Calculated properties

GeNiPtSi(010) slab (Pmc2_1), 12.0 Å slab / PBE / electronic density of states near the Fermi level (within about 0.2 eV) 0.489 states/eV per atom
B2CoNi3(110) slab (Fmm2), 7.2 Å slab / WC / electronic density of states near the Fermi level (within about 0.2 eV) 0.891 states/eV per atom / electron spin polarization in an energy window around E_F -32.19 % / maximum spin magnetic moment on a single atom 1.050 μ_B
Al4Ni3(001) slab (C2/m), 13.7 Å slab / PBEsol / electronic density of states near the Fermi level (within about 0.2 eV) 0.509 states/eV per atom
Cl2ScY (P2/m), nanosheet, 2 monolayers / PBE+D3(BJ) / electronic density of states near the Fermi level (within about 0.2 eV) 1.090 states/eV per atom
Al3Ta, (100)-oriented film, around 8 angstroms thick, outermost aluminum swapped out for indium / PW91 / electronic density of states near the Fermi level (within about 0.2 eV) 0.650 states/eV per atom
C40 NbSi2 (P6222), (0001) surface, 10.9 Å film / PBE / electronic density of states near the Fermi level (within about 0.2 eV) 0.751 states/eV per atom
ordered Hf0.5Ti0.5Si(010) slab (Pmn2_1), 19.9 Å slab / PBE / electronic density of states near the Fermi level (within about 0.2 eV) 0.441 states/eV per atom
fct FePt(110) slab, 9.5 Å slab / WC / electronic density of states near the Fermi level (within about 0.2 eV) 0.881 states/eV per atom / electron spin polarization in an energy window around E_F -48.64 % / maximum spin magnetic moment on a single atom 3.085 μ_B
Al4CuRu(100) slab (I422), 8.9 Å slab / PBEsol / electronic density of states near the Fermi level (within about 0.2 eV) 0.570 states/eV per atom
YMnAl (P4/nmm), (100) surface, 4.2 Å film / LDA (remark: doubtful) / electronic density of states near the Fermi level (within about 0.2 eV) 0.908 states/eV per atom
Ge3Sn4(001) slab (C2/m), 18.4 Å slab / r2SCAN / electronic density of states near the Fermi level (within about 0.2 eV) 0.432 states/eV per atom
In2BAs3 (P3m1) / PBE / electronic density of states near the Fermi level (within about 0.2 eV) 0.068 states/eV per atom
Ti (Fm-3m), (110) surface, 18.6 Å film / WC / electronic density of states near the Fermi level (within about 0.2 eV) 1.640 states/eV per atom
TiMo3N2 (Imm2), (010) surface, 4.2 Å film / r2SCAN / electronic density of states near the Fermi level (within about 0.2 eV) 0.639 states/eV per atom
MoSe3Y (P3m1) / LDA / electronic density of states near the Fermi level (within about 0.2 eV) 0.639 states/eV per atom / electron spin polarization in an energy window around E_F -3.01 % / maximum spin magnetic moment on a single atom 0.809 μ_B
Ga2Pd2Sm(100) slab (I4/mmm), 4.1 Å slab / LDA (remark: doubtful) / electronic density of states near the Fermi level (within about 0.2 eV) 2.479 states/eV per atom
BrN2ScV2 (P-6m2) / PBE / electronic density of states near the Fermi level (within about 0.2 eV) 0.755 states/eV per atom / G_VRH 66.40 GPa / polycrystalline Young's modulus (Hill) 173.2 GPa / elastic stiffness constant C11 265.0 GPa / elastic stiffness constant C12 58.84 GPa / elastic stiffness constant C13 81.53 GPa
Ag3Sn, (100)-oriented film, around 7 angstroms thick, outermost silver swapped out for nickel / PBEsol (remark: doubtful) / electronic density of states near the Fermi level (within about 0.2 eV) 0.730 states/eV per atom
Mo, (110) film, about 9 Å thick / PBE / electronic density of states near the Fermi level (within about 0.2 eV) 0.931 states/eV per atom
HfTiC (Cmmm), (010) surface, 7.6 Å film / r2SCAN / electronic density of states near the Fermi level (within about 0.2 eV) 0.787 states/eV per atom
NaScPd2 (P4/mmm), (110) surface, 4.6 Å film / PBE (remark: doubtful) / electronic density of states near the Fermi level (within about 0.2 eV) 0.647 states/eV per atom
1T-NiTe2 (P-3m1) / PBE / electronic density of states near the Fermi level (within about 0.2 eV) 0.524 states/eV per atom / mean Fermi velocity ⟨v_F⟩ 6.102 10⁵ m/s
BrOTi (Pmmn), nanosheet, 2 monolayers / LDA / electronic density of states near the Fermi level (within about 0.2 eV) 0.470 states/eV per atom
PdNiGeSi (Pmn21) / PBE / electronic density of states near the Fermi level (within about 0.2 eV) 0.276 states/eV per atom